formula  symmetry  system  functional  remark  result  observed
La₄IrSe₂S  P2/m  neutral S-on-Se antisite defect (S_Se) (site 2 of 2), 32-atom cell, from the pure elements  r2SCAN meta-GGA  -  formation enthalpy -0.16 eV  -
RaF₂  Fm3̄m  (1 1 0) surface plane, 9.0 Å film  HSE06 hybrid DFT  -  computed energy gap 6.89 eV  -
GaAl2NP2  Imm2  -  HSE06 hybrid DFT  -  lattice parameter a 3.632 Å; length of lattice vector b 10.93 Å; c-axis length 5.063 Å; ρ 3.300 g/cm^3; average nearest-neighbor distance 2.069 Å; average distance d_avg from Ga to the 4 nearest atoms 2.226 Å  -
Pb₇S₃Se₄  Cm  neutral interstitial Pb (Pbᵢ), 42-atom cell, from the pure elements  DFT-LDA  doubtful: it includes the strain energy of another functional's geometry  formation enthalpy 1.64 eV  -
ZrIr₂Cu  P4/mmm  -  mBEEF  -  DOS near EF (about ±0.4 eV) 0.705 states/eV per atom  -
Sc₃Si  Pnma  (1 0 0) surface plane, 10.7 Å film  r2SCAN meta-GGA  -  DOS near EF (about ±0.2 eV) 1.200 states/eV per atom  -
MgLaPd2Ge2  -  (10-10) film, about 8 Å thick (on the ordered crystal's own axes), with Ag for the outermost Pd  HSE06 hybrid DFT  -  work function φ 4.37 eV  -
hawleyite (CdS)  -  -  HSE06@PBE  -  computed energy gap 2.05 eV  band gap 2.42 eV (sphalerite, 298 K)
Ti₁₀PdPt  C2/m  -  WC  doubtful: it includes the strain energy of another functional's geometry  excess enthalpy over a mechanical mixture of Cmmm Ti₅Pd and Cmmm Ti₅Pt -2.090 meV/atom  -
D03 Mn₃Si  -  Li atom occupying a Si lattice site (Li_Si), 1 in 8  r2SCAN meta-GGA  doubtful: the cells may be in different spin or electronic states, so their differences needn't come from the stated change  substitution energy 2.44 eV  -
ZrCr₆Ge₆  P6/mmm  neutral Ge vacancy (V_Ge) (site 1 of 3), 39-atom cell, from the pure elements  DFT-LDA  doubtful: it includes the strain energy of another functional's geometry  formation enthalpy 3.04 eV  -
WTiMo₂Se₈  Imm2  -  HSE06 hybrid DFT  -  DOS near EF (about ±0.4 eV) 0.200 states/eV per atom  -